Computed values

compound  space group  system  theory  remark  net magnetization [μB/atom]
V4Fe3W  Im-3m  -  OFR2  -  0.22
FeMnZn2  Fm-3m  -  WC  -  1.27
CoCrSe2  P-31m  -  PBEsol+SOC  doubtful  0.91
γ′-Co4N  -  (111)-plane biaxial strain: -1.5%  TASK  -  1.40